Simulation summary

LDA predicts that AbbA AbbA-stacked parallel bilayer GaS (under +4% biaxial strain, stacking listed bottom to top, anions in uppercase) (remark: not checked against measurements) has a total energy relative to the AbbA BccB-stacked bilayer of 66.60 meV per unit cell and an interlayer gap Δz between the interfacial atomic planes of 3.737 Å.